Simulation summary

r²SCAN run on CaScZn2 in P4/mmm finished: E_form = -0.27 eV per atom
r²SCAN run on monoclinic Y₃LiSi₂O₈F₂ in C2/c finished: E_form = -3.61 eV per atom
r²SCAN run on orthorhombic PdLi₂Se₂ in Cmc2₁ finished: E_form = -0.94 eV per atom
r²SCAN run on orthorhombic Pd₂Ni₃Ta in Cmmm finished: E_form = -0.23 eV per atom
r2SCAN+rVV10 run on trigonal Ga₆Cs₂Ge₃Te₁₄ in P3̄m1 finished: E_form = -0.50 eV per atom
r²SCAN run on monoclinic ZnNa₂Si₂S₆ in Cc finished: E_form = -1.05 eV per atom
r²SCAN run on monoclinic Ga₃Cu₂Sr₂ in C2/m finished: E_form = -0.32 eV per atom
r²SCAN run on orthorhombic Zn₃Ba₃Ge₂ in Cmcm finished: E_form = -0.45 eV per atom